Simulation summary

[HISS] a regular Al-O bond near the interface of Al2SiO5 on GaN(0001), 1.1 Å into the amorphous Al2SiO5 from interface 2, the N face, (000-1), of GaN against Al2SiO5, total charge 0, reaction: Al-O + H2 → Al-H + H-O (remark: one path at one site in one model; the bonds that change differ from those named; not checked against measurements): initial-state energy on the reaction path, measured from the bare neutral site and isolated H2 = 1.43 eV, apparent activation energy relative to the separated neutral site and gas-phase H2 = 2.79 eV
[r²SCAN+rVV10] oxygen vacancy near the interface of silicon (001) with HfO2, 1.1 Å into the amorphous HfO2 from interface 1, the upper (001) face of Si against HfO2, total charge 0, reaction: the O vacancy + H2 → 2 H on its cations (remark: one path at one site in one model; the bonds that change differ from those named; the reactants have a lower arrangement; not checked against measurements): initial-state energy on the reaction path, measured from the bare neutral site and isolated H2 = 0.30 eV
[DFT-HSE06] oxygen vacancy near the interface of nitridation-treated SiO2 on the polar surfaces of 4H-SiC, 0.6 Å into the amorphous SiO2 from interface 2, the C face, (000-1), of 4H-SiC against nitrided SiO2, total charge 0, reaction: Si-C + H2 → Si-H + H-C (remark: one path at one site in one model; the reactants have a lower arrangement; not checked against measurements): initial-state energy on the reaction path, measured from the bare neutral site and isolated H2 = 0.52 eV
[RPBE] an O vacancy near the interface of SiO2 on relaxed Si0.25Ge0.75(001), 1.4 Å into the amorphous SiO2 from interface 1, total charge 0, reaction: Si-Si + H2 → Si-H + H-Si (remark: one path at one site in one model; the reactants have a lower arrangement; not checked against measurements): initial-state energy on the reaction path, measured from the bare neutral site and isolated H2 = 0.26 eV
[HSE06+D3(BJ)] near-interface V_O, amorphous Al2O3 on 1L MoS2, 6.2 Å into the amorphous Al2O3 from interface 1, total charge 0, reaction: the O vacancy + H2 → 2 H on its cations (remark: one path at one site in one model; may include a change elsewhere in the stack; not checked against measurements): initial-state energy on the reaction path, measured from the bare neutral site and isolated H2 = 0.59 eV, ΔE_FS vs. neutral site + H2(g) = -2.16 eV
[r²SCAN+rVV10] regular Ge–O bond in the interfacial region of HfO2 on Ge(001), 0.0 Å into the Ge from interface 1, the upper (001) face of Ge against HfO2, total charge 0, reaction: Ge-O + H2 → Ge-H + H-O (remark: one path at one site in one model; the bonds that change differ from those named; an end point may not be fully relaxed; not checked against measurements): initial-state energy on the reaction path, measured from the bare neutral site and isolated H2 = 0.04 eV, apparent activation energy relative to the separated neutral site and gas-phase H2 = 1.80 eV, ΔE_FS vs. neutral site + H2(g) = 0.18 eV
[r²SCAN+rVV10] V_O near the a-SiO2/β-Ga2O3(-201) interface, 2.9 Å into the β-Ga2O3 from interface 1, total charge 0, reaction: the O vacancy + H2 → 2 H on its cations (remark: one path at one site in one model; not checked against measurements): initial-state energy on the reaction path, measured from the bare neutral site and isolated H2 = 0.30 eV, apparent activation energy relative to the separated neutral site and gas-phase H2 = 0.69 eV, ΔE_FS vs. neutral site + H2(g) = -0.71 eV
[RPBE] normal Si-Si bond close to the SiO2/Si0.5Ge0.5(001) interface, with the Si0.5Ge0.5 relaxed, 0.7 Å into the Si0.5Ge0.5 from interface 2, total charge 0, reaction: Si-Si + H2 → Si-H + H-Si (remark: one path at one site in one model; not checked against measurements): initial-state energy on the reaction path, measured from the bare neutral site and isolated H2 = 0.61 eV, apparent activation energy relative to the separated neutral site and gas-phase H2 = 2.51 eV, ΔE_FS vs. neutral site + H2(g) = 1.57 eV